normal spinel In₂MgO₄
functional: DFT (r2SCAN)
remark: without LO-TO splitting
highest zone-center phonon: 596 cm-1

CuAuF4 in P-1
functional: DFT (r2SCAN)
mean phonon frequency (Cu): 204 cm-1
mean phonon frequency (Au): 106 cm-1
mean phonon frequency (F): 276 cm-1